DFT results

PET-OMat-S (machine-learned potential) run on orthorhombic CsAgCl2, (001)-oriented surface, 8.3 Å thick film finished: specific surface energy = 0.11 J/m^2
HSE06 run on niggliite (PtSn) finished: density of states within about 0.4 eV of the Fermi energy = 0.306 states/eV per atom